Calculated properties

CuAs2O4 [P42/mbc] by r2SCAN, Reuss's bound, as under hydrostatic pressure -> B0 30 GPa